Simulation summary

HSE06 on r2SCAN geometries run on InGaZnO₄ (amorphous, low density, 4.75 g/cm³), O atom (bonded to 3 In; to 4 In without the defect; 3.54 Å from the defect) at interstitial H (charge -1; as a hydroxyl; nearest metals Zn at 2.5 Å, In at 2.7 Å, In at 2.7 Å, Ga at 2.9 Å and Ga at 3.6 Å) (remark: such values missed their lab check; a learned potential made the glass; it may ionize in a larger cell; metals trap two of the electrons, and in HSE06 such forms are almost never as stable as charge +1) finished: quadrupole coupling C_Q of ¹⁷O = 4.20 MHz
r2SCAN meta-GGA run on amorphous phase of In-Ga-Zn-O with 3:1:1 cation stoichiometry, O atom (bonded to 2 In, 1 Ga and 1 Zn; 3.80 Å from the defect) at interstitial H (charge -1; as H on metal; nearest metals In at 1.7 Å, In at 2.1 Å, In at 3.1 Å, In at 3.5 Å and Ga at 4.0 Å) (remark: such values missed their lab check; a learned potential made the glass; usually not the lowest form at this charge; includes a lasting rearrangement of the glass) finished: quadrupole coupling C_Q of ¹⁷O = -2.57 MHz, field-gradient asymmetry η = 0.53
HSE06 on r2SCAN geometries run on amorphous phase of In-Ga-Zn-O with 1:1:2 cation stoichiometry, O atom (bonded to 1 Ga and 2 Zn at 1.85 to 1.97 Å), melt-quench model no. 1, without defects (remark: such values missed their lab check; a learned potential made the glass; the sign means little, as η is near 1) finished: quadrupole coupling C_Q of ¹⁷O = -4.23 MHz
HSE06 on r2SCAN geometries run on amorphous In-Ga-Zn oxide (In:Ga:Zn = 1:3:6), O atom (bonded to 2 Ga and 1 Zn; 3.00 Å from the defect) at an O vacancy (charge 0; the missing O was bonded to 1 In, 2 Ga and 1 Zn; nearest metals Ga at 1.7 Å, Ga at 1.7 Å, Zn at 1.8 Å, In at 2.7 Å and Ga at 3.2 Å) (remark: such values missed their lab check; a learned potential made the glass) finished: quadrupole coupling C_Q of ¹⁷O = 5.14 MHz
LAK on r2SCAN geometries run on am-In₂O₃, O atom (bonded to 3 In; 3.03 Å from the defect) at an O vacancy holding two H (charge 0; as two H on metals; the missing O was bonded to 4 In; nearest metals In at 2.0 Å, In at 2.2 Å, In at 2.3 Å, In at 2.6 Å and In at 3.7 Å) (remark: such values missed their lab check; a learned potential made the glass) finished: quadrupole coupling C_Q of ¹⁷O = 3.58 MHz
r2SCAN meta-GGA run on amorphous In-Ga-Zn oxide (In:Ga:Zn = 3:1:2), O atom (bonded to 4 In at 2.10 to 2.40 Å), defect-free, quenched sample 7 (remark: such values missed their lab check; a learned potential made the glass) finished: quadrupole coupling C_Q of ¹⁷O = -1.73 MHz, field-gradient asymmetry η = 0.34
r2SCAN meta-GGA run on amorphous In-Ga-Zn oxide (In:Ga:Zn = 3:2:1), O atom (bonded to 2 In, 1 Ga and 1 Zn; 3.23 Å from the defect) at an O vacancy (charge +2; the missing O was bonded to 4 In; nearest metals In at 2.4 Å, In at 2.6 Å, In at 2.6 Å, In at 2.7 Å and Ga at 3.8 Å) (remark: such values missed their lab check; a learned potential made the glass) finished: quadrupole coupling C_Q of ¹⁷O = 2.15 MHz, field-gradient asymmetry η = 0.47